compound; symmetry; system; experiment; theory; remark; result
CsCl-type AuCd; -; -; -; PBEsol; -; "Young's modulus (Voigt–Reuss–Hill average) 47.31 GPa; ν_VRH 0.432"
Ca₂H₃NO₆; P6̄2m; -; -; PBEsol; doubtful: the cell is unstable against strain in DFT; "Young's modulus (Voigt–Reuss–Hill average) 73.38 GPa; ν_VRH 0.321; longitudinal sound speed in the polycrystalline material 6.178 km s⁻¹; transverse sound velocity vt of the polycrystalline aggregate 3.171 km s⁻¹; Debye temperature from elastic wave velocities 496.1 K"
Sn₂GeSiO₈; I4̄; -; -; PBEsol; doubtful; "Young's modulus (Voigt–Reuss–Hill average) 157.2 GPa; harmonic average of the effective mass of holes over crystal directions 8.840 m₀"
TaAs; I41md; -; -; PBEsol; -; "Young's modulus (Voigt–Reuss–Hill average) 251.3 GPa; elastic tensor component C11 310.3 GPa; elastic tensor component C12 166.9 GPa; elastic tensor component C13 132.4 GPa; elastic tensor component C33 255.1 GPa"
vacancy-ordered double perovskite Cs₂PdI₆; -; -; -; PBEsol; doubtful: the result may have an error that comes from the set-up or the analysis; "Young's modulus (Voigt–Reuss–Hill average) 8.55 GPa; ν_VRH 0.361"
NiNaF₃; Pm3̄m; on the lattice of NiHgF3; unstrained NiNaF3 (orthorhombic, Pnma): ordered moment = 2 μB (for Ni, 4.2 K); PBEsol; doubtful; "Young's modulus (Voigt–Reuss–Hill average) 70.70 GPa; elastic tensor component C11 106.8 GPa; maximum local spin moment 0.000 μB; ν_VRH 0.309; longitudinal sound speed in the polycrystalline material 5.218 km s⁻¹; transverse sound velocity vt of the polycrystalline aggregate 2.740 km s⁻¹"
bcc vanadium metal; -; -; Young's modulus = 128 GPa (bcc); PBEsol; doubtful; Young's modulus (Voigt–Reuss–Hill average) 117.0 GPa